Computed values

formula & space group & case & theory & remark & result & experiment \\
\hline
Ag1 Al1 & P4/mmm, no. 123 & 1 + 1 superlattice & LDA & - & resistivity times mean free path, ρλ (along c) 8.593 10⁻¹⁶ Ω m² & - \\
Br1 Cl1 Cs1 I1 Sn1 & P4/mmm, no. 123 & 2 + 2 superlattice & PET-OMAD-S (machine-learned potential) & - & formation energy -1.26 eV/atom & - \\
N1 Ta1 W1 & R-3m, no. 166 & 4 + 4 superlattice & PET-OMat-S (machine-learned potential) & - & formation energy -0.44 eV/atom & - \\
Ni1 Pd1 & P-6m2, no. 187 & 1 + 1 superlattice & PET-OMat-S (machine-learned potential) & - & elastic Debye temperature 327.6 K & - \\
Al3 As2 Ga3 P4 & Cm, no. 8 & 2 + 2 superlattice & MACE-MPA-0 (machine-learned potential) & - & volume 21.7 Å³/atom & - \\
Tl2Al2SSe3 & P3m1 & - & PBE+D3(BJ) & - & density 5.796 g/cm³; mean distance to the nearest neighbour 2.557 Å; lattice constant a 3.872 Å; lattice constant c 16.14 Å; mean distance from Al to its 4 nearest neighbours 2.517 Å & - \\
Ge1 Si3 Sn2 & Cm, no. 8 & - & WC & doubtful: it includes the strain energy of another functional's geometry & formation energy 0.10 eV/atom & - \\
YScN2 & R-3m & - & PBE & doubtful: it includes the strain energy of another functional's geometry & formation energy -1.75 eV/atom & - \\
Li1 O3 Ti2 & P-3m1, no. 164 & - & PBE & - & formation energy -2.54 eV/atom & - \\
Cu2AlInO4 & P3m1 & 1 + 1 superlattice & MACE-MPA-0 (machine-learned potential) & - & formation energy -1.41 eV/atom & - \\
C1 Cr1 N1 Zr1 & P3m1, no. 156 & - & PW91 & - & density of states within about 0.4 eV of the Fermi level 0.702 states/eV per atom; spin polarisation near the Fermi level 48.94 %; largest spin moment on one atom 1.559 μB & - \\
S1 Sc1 Se1 Tl1 & P21/m, no. 11 & 2 + 2 superlattice & PET-OMat-S (machine-learned potential) & - & bulk modulus 45 GPa & - \\
CoNiCu2 & P3m1 & - & PBE & - & lattice constant a 2.515 Å; lattice constant c 8.344 Å; density 8.890 g/cm³; mean distance to the nearest neighbour 2.485 Å; mean distance from Co to its 12 nearest neighbours 2.513 Å & - \\
zinc-blende GaP & F-43m & - & PBEsol & - & hole mass (harmonic mean over directions) 0.208 m_e & hole mass = 0.67 m_e (sphalerite) \\
Al2 As1 Ga2 P2 Sb1 & Cm, no. 8 & 2 + 2 superlattice & PET-OMAD-S (machine-learned potential) & - & formation energy -0.33 eV/atom & - \\
3R-MoS2 & - & - & HSE06@PBE & - & theoretical band gap 1.23 eV & - \\